DFT results

- HfAs in R3m, neutral Hf interstitial (Hf_i), 28-site supercell: r2SCAN density of states within about 0.4 eV of the Fermi energy 0.402 states/eV per atom
- LaCuRhGe2 in I-4m2: PBEsol lowest zone-center optical phonon frequency (negative if imaginary) 53.08 cm-1
- Gd3Ni3Al2Ga in Amm2: PBEsol E_form -0.61 eV/atom
- CsPdBr3(1 1 0) in C2/c, slab thickness = 12.7 Å: HSE06 electron affinity χ 3.70 eV
- Pd2Te3 in R-3m, (10-11) surface, 14.3 Å film: r2SCAN density of states within about 0.2 eV of the Fermi energy 0.452 states/eV per atom
- Sc4HfCu5 in P4/mmm, (101) surface, 9.4 Å film: PBEsol workfunction 3.73 eV
- BaYBSe4 in P21/m, substitutional Sr on the Ba site (Sr_Ba), sublattice concentration 1/8: r2SCAN+D3(BJ)-ATM+SOC (remark: doubtful: it includes the strain energy of another functional's geometry) energy of substitution 0.43 eV
- ScRh4Ga3 in Pmmm, neutral Rh antisite on the Ga site (Rh_Ga) (next to 4 Ga, 8 Rh and 2 Sc), 32-site supercell: r2SCAN+SOC density of states within about 0.4 eV of the Fermi energy 0.378 states/eV per atom
- In3GaP2As2 in P-4m2, neutral P vacancy (V_P) (next to 2 Ga and 2 In), 32-atom supercell, referenced to the pure elements: PBEsol defect formation energy 2.36 eV
- RhAuCu2(1 1 0) in P4/mmm, slab thickness = 7.8 Å: TM density of states within about 0.2 eV of the Fermi energy 1.213 states/eV per atom
- Sr2AuAl7 in P4mm, neutral Au interstitial (Au_i), 40-site supercell: r2SCAN density of states within about 0.4 eV of the Fermi energy 0.292 states/eV per atom
- CrRh5(10-10) in P-62m, slab thickness = 4.0 Å: PBEsol density of states within about 0.2 eV of the Fermi energy 1.668 states/eV per atom, spin polarization near EF 16.40 %, largest on-site spin moment 1.935 Bohr magnetons
- Zr2PtGa2(1 0 0) in P4/mbm, slab thickness = 16.2 Å: HSE06 workfunction 3.53 eV
- Y3Fe2B2N3 in I4/mmm, (100) surface, 6.8 Å film: LDA workfunction 3.00 eV
- BaGa2Se4 in Cccm: PBEsol volume 28.3 A^3/atom
- double perovskite La2CoPtO6: r2SCAN net spin moment 0.30 Bohr magnetons per atom